{"compound": "InGaZnO4 in a low-density amorphous state at 5.53 g/cm³", "system": "O atom (bonded to 2 In and 1 Zn; 3.89 Å from the defect) at an O vacancy (charge +2; the missing O was bonded to 2 In and 1 Ga; nearest metals In at 2.2 Å, Ga at 2.3 Å, In at 2.4 Å, In at 3.3 Å and Ga at 3.6 Å)", "method": "LAK on r2SCAN geometries", "remark": "such values missed their lab check; a learned potential made the glass; the sign means little, as η is near 1", "¹⁷O quadrupole coupling constant (C_Q) [MHz]": -2.70}